compound  space group  case  functional  remark  result
Cr₃Fe  R3̄m, No. 166  (0001)-oriented surface, 4.8 Å film  MACE-MPA-0 (machine-learned potential)  -  surface energy 3.06 J m-2
Ti2Nb3Ge3  P63/mcm  V substituting for Ti, 1 in 8  r2SCAN+SOC  doubtful: the cells may differ in a second way, such as a distortion that only some of them made, so their differences needn't come from the stated change  electronic DOS in a window of about ±0.4 eV centered on the Fermi energy 0.760 states/eV per atom
NbRhNi₂  P4/mmm, No. 123  -  WC  -  electronic DOS in a window of about ±0.4 eV centered on the Fermi energy 0.653 states/eV per atom
Zr₅Fe₄Rh  P4/mmm, No. 123  -  DFT-HSE06  doubtful: it includes the strain energy of another functional's geometry  E_f -0.17 eV atom⁻¹
Zr₃TiN₄  Cmmm, No. 65  neutral Vac_Ti, 32-atom cell, from the pure elements  PET-OMat-S (machine-learned potential)  -  formation enthalpy 2.61 eV
Ca₂NiAuN  P4/mmm, No. 123  neutral Au_Ni, 30-atom cell, from the pure elements  mBEEF  doubtful: it includes the strain energy of another functional's geometry  formation enthalpy 0.77 eV
La2Pd4Zn3In  P-4m2  neutral La interstitial, 30-atom cell  DFT-r2SCAN  -  electronic DOS in a window of about ±0.4 eV centered on the Fermi energy 0.543 states/eV per atom
LiBaBiICl₅  P1, No. 1  -  DD-r2SCANH  -  theoretical E_gap 5.33 eV
NbSiSe  P4/nmm, No. 129  -  r2SCAN+D3(BJ)  -  cell parameter a 3.421 Å; unit cell dimension c 9.335 Å; density 6.078 g/cc; average nearest-neighbor distance ⟨dNN⟩ 2.583 Å; average spacing between adjacent layers 9.335 Å
AgBiOSe  P4/nmm, No. 129  (101)-oriented surface, 7.3 Å film  DFT-r2SCAN  -  surface energy 0.63 J m-2
zinc diarsenide  P2₁/c, No. 14  Au_Zn (site 1 of 2), 1 in 16  DFT (LDA)  doubtful: it includes the strain energy of another functional's geometry  substitutional energy 0.84 eV
Pt₄Cu  I4/m, No. 87  (110)-oriented surface, 12.9 Å film  DFT-HSE06  -  electronic DOS in a window of about ±0.2 eV centered on the Fermi energy 0.688 states/eV per atom
Ba₂MgMoO₆  Fm3̄m, No. 225  Na_Mg, 1 in 4  DFT-r2SCAN  -  cell parameter a 8.152 Å; average distance from the dopant site to its 6 nearest neighbors 2.205 Å; relative variation of the volume per atom 2.128 %
CdI2-type hafnium(IV) telluride  -  -  DFT-HSE06  -  electronic DOS in a window of about ±0.4 eV centered on the Fermi energy 0.129 states/eV per atom
SrRuNiO6  P312  -  DFT-PBEsol  -  lowest q = 0 optical phonon frequency ν_opt (minus sign if imaginary) 119.0 cm⁻¹
LaPd₈Cu₄  C2/m, No. 12  Au_Pd (12-fold site), 1 in 16  DFT-HSE06  -  electronic DOS in a window of about ±0.4 eV centered on the Fermi energy 0.277 states/eV per atom